Computed values

Formula	Case	Method	Remark	Result
Al(MeCp) adsorbed on Al-terminated D023-ZrAl3(110)	-	r²SCAN+rVV10//rev-vdW-DF2	the same calculation in rev-vdW-DF2 missed its lab check	adsorbate binding energy (negative = attractive) -2.24 eV; ΔEf (vs. Al(s), CH4(g), H2(g)) 6.09 eV
SiMe3(NHSiMe3) adsorbed on bare In0.5Ga0.5As(110)	not dissociated, surface concentration 0.51E14 cm-2	ωB97M-V//r²SCAN+rVV10	the same calculation in r2SCAN+rVV10 missed its lab check; the alloy is an ordered stand-in	electronic adsorption energy ΔE_ads, exothermic negative -1.13 eV
Si(CH3)3(OCH(CH2N(CH3)2)(CH3)) adsorbed on Cu(111)	-	rev-vdW-DF2	this method missed its lab check	adsorbate binding energy (negative = attractive) -0.94 eV; ΔE_form against gas-phase CH4, NH3, H2O, SiH4 and H2 3.48 eV
Al(CH3CH(CH2)CH3)3 adsorbed on Al/Cu-terminated η2-CuAl(001) (axes b < c < a)	-	optB88-vdW//rev-vdW-DF2	the same calculation in rev-vdW-DF2 missed its lab check; a pose with a barely broken bond is lower; some starts fell apart, so it may be short-lived	adsorbate binding energy (negative = attractive) -1.71 eV; ΔEf (vs. Al(s), CH4(g), H2(g)) 5.87 eV